| compound | system | method | remark | isotropic Zr-91 hyperfine coupling of the atom with the most spin (charge state -2) [MHz] |
|---|---|---|---|---|
| H interstitial near the amorphous ZrO₂/amorphous Al₂O₃ interface | 4.2 Å into the amorphous ZrO2 from interface 2, bonded to 1 O at charge +1, bonded to 2 Zr at charge -2 | HSE06 | one site in one model; this method missed its lab check | 59.4 |